{"formula": "AlF3 adsorbed on Al-terminated Al3Ta(110)", "xc": "detailed balance with unit sticking on RPBE//rev-vdW-DF2", "remark": "the same calculation in rev-vdW-DF2 missed its lab check on binding energies", "log10 of the desorption rate constant in s⁻¹ (200 °C)": -1.8, "log10 of the desorption rate constant in s⁻¹ (300 °C)": 1.4, "log10 of the desorption rate constant in s⁻¹ (400 °C)": 3.6}
{"formula": "CH3NH2* on the N-terminated ε-TaN(10-11) surface", "xc": "detailed balance with unit sticking on RPBE//rev-vdW-DF2", "remark": "the same calculation in rev-vdW-DF2 missed its lab check on binding energies", "log10 of the desorption rate constant in s⁻¹ (200 °C)": 4.2, "log10 of the desorption rate constant in s⁻¹ (300 °C)": 6.3, "log10 of the desorption rate constant in s⁻¹ (400 °C)": 7.7}
{"formula": "SiH2I2 adsorbed on Si-terminated HfSi(210) (axes b < c < a)", "xc": "detailed balance with unit sticking on RPBE//rev-vdW-DF2", "remark": "the same calculation in rev-vdW-DF2 missed its lab check on binding energies; some starts fell apart, so it may be short-lived", "log10 of the desorption rate constant in s⁻¹ (200 °C)": 7.7, "log10 of the desorption rate constant in s⁻¹ (300 °C)": 9.4, "log10 of the desorption rate constant in s⁻¹ (400 °C)": 10.5}
{"formula": "CH3C(CH2)CH3/Al3Ti(110) (Al-terminated)", "xc": "detailed balance with unit sticking on rev-vdW-DF2", "remark": "this method missed its lab check on binding energies", "log10 of the desorption rate constant in s⁻¹ (200 °C)": 10.8, "log10 of the desorption rate constant in s⁻¹ (300 °C)": 11.6, "log10 of the desorption rate constant in s⁻¹ (400 °C)": 12.1}
{"formula": "SiI3CH3 adsorbed on the Si-terminated (10-11) surface of hexagonal MoSi2", "xc": "detailed balance with unit sticking on rev-vdW-DF2", "remark": "this method missed its lab check on binding energies", "log10 of the desorption rate constant in s⁻¹ (200 °C)": 10.5, "log10 of the desorption rate constant in s⁻¹ (300 °C)": 11.6, "log10 of the desorption rate constant in s⁻¹ (400 °C)": 12.4}
{"formula": "Ti(N(CH3)2)2Cl2 adsorbed on N/Ti-terminated TiN(100)", "xc": "detailed balance with unit sticking on r2SCAN+rVV10//rev-vdW-DF2", "remark": "the same calculation in rev-vdW-DF2 missed its lab check on binding energies", "log10 of the desorption rate constant in s⁻¹ (200 °C)": -18.6, "log10 of the desorption rate constant in s⁻¹ (300 °C)": -11.5, "log10 of the desorption rate constant in s⁻¹ (400 °C)": -6.5}
{"formula": "HMe-amd adsorbed on Si-terminated CoSi2(111)", "case": "HMe-amd: N,N'-dimethylacetamidine", "xc": "detailed balance with unit sticking on r2SCAN+rVV10//rev-vdW-DF2", "remark": "the same calculation in rev-vdW-DF2 missed its lab check on binding energies", "log10 of the desorption rate constant in s⁻¹ (200 °C)": 0.3, "log10 of the desorption rate constant in s⁻¹ (300 °C)": 3.4, "log10 of the desorption rate constant in s⁻¹ (400 °C)": 5.5}
{"formula": "MoO2(acac)2 adsorbed on Mo(321)", "case": "acac: acetylacetonate", "xc": "detailed balance with unit sticking on r2SCAN+rVV10//rev-vdW-DF2", "remark": "the same calculation in rev-vdW-DF2 missed its lab check on binding energies; some starts fell apart, so it may be short-lived", "log10 of the desorption rate constant in s⁻¹ (200 °C)": -60.6, "log10 of the desorption rate constant in s⁻¹ (300 °C)": -46.3, "log10 of the desorption rate constant in s⁻¹ (400 °C)": -36.2}